Calculated properties

- a-InGaZnO$_{4}$ (cooling rate 3 K/ps), O atom (neighbours Ga at 1.82 Å (which has 4 O), In at 2.14 Å (6 O), In at 2.22 Å (5 O), In at 2.62 Å (5 O); 2.41 Å from the defect) at an O vacancy holding one H (charge +1; as H on metal; the missing O was bonded to 2 In and 1 Ga; nearest metals Ga at 1.8 Å, In at 2.0 Å, In at 2.4 Å, Zn at 3.2 Å and Zn at 3.3 Å): LAK on r²SCAN geometries (remark: such values missed their lab check; a learned potential made the glass; the sign means little, as η is near 1) ¹⁷O QCC (C_Q) -2.61 MHz, quadrupolar asymmetry parameter η$_{Q}$ 0.99